Simulation summary

With PBEsol on HSE06 geometries, we obtain for Ti on Hf's site in HfO2 (space group Pca21) (charge +1, spin 1/2, about C1 symmetry) (remark: a lower, rearranged state exists; the electron may be partly the host's own) a total spin population on the Hf atoms of -0.02 electrons, a total spin population on the O atoms of 1.04 electrons and a total spin population on the Ti atoms of -0.02 electrons.
Calculations on the Rh_Hf defect in hafnium zirconate (space group Pc, monoclinic) (polar orthorhombic polymorph, (001) planes occupied alternately by hafnium and zirconium, defect with net charge 0, electron spin 1/2 and symmetry close to C1) with r2SCAN on HSE06 geometries yield a total spin population on the Hf atoms of 0.00 electrons, a total spin population on the O atoms of 0.32 electrons, a total spin population on the Rh atoms of 0.67 electrons and a total spin population on the Zr atoms of 0.01 electrons.